Calculated properties

We ran DFT-HSE06 on the Sc–Sc complex (Sc(Zr)–Sc(Zr)) in monoclinic ZrO2 (space group P2_1/c) (charge -1, spin 1/2, about C1 symmetry, nucleus: Sc with 7 O at 2.06 to 2.35 Å, part of the defect, 2.19 Å from the atom with the most spin) (remark: not checked against measurements; this charge is never the stable one) and found that its ⁴⁵Sc quadrupolar coupling constant CQ is -12.2 MHz and its η is 0.08.
When the vacancy–Sc complex (V(Al)–Sc(Al)) in wurtzite AlN (space group P6_3mc) (charge -2, spin 1/2, about C1 symmetry, nucleus: Sc with 5 N at 1.93 to 2.72 Å, part of the defect, 4.36 Å from the atom with the most spin) is calculated with PBEsol on HSE06 geometries (remark: not checked against measurements), the ⁴⁵Sc quadrupolar coupling constant CQ is -31.4 MHz.